Calculated properties

Compound & Symmetry & Theory & Atomic volume [Å³ per atom] \\
\hline
NbW2ReSe8 & Pmm2 & rev-vdW-DF2 & 20.8 \\